First-principles data

monoclinic Li₂UGeSe₄ (P2/m) by r²SCAN -> largest local spin moment inside an integration sphere 2.00 Bohr magnetons
Au4InP10 (R3m) by r²SCAN -> real part of the dielectric function at 633 nm 16, Im(ε) at 633 nm 6.6